Crystal; Symmetry; System; Functional; Elastic strain energy [meV atom⁻¹]; Uniaxial normal stress (compression negative) [GPa]
GeSnO4; Cmmm; -3% uniaxial deformation along [010]; PBEsol; 13.66; -13.50